## Ge3Sn [P-3m1], (10-10) surface, 10.8 Å film, hydrogen-capped
PBE+D3(BJ) results
valence band maximum below the vacuum level: 4.36 eV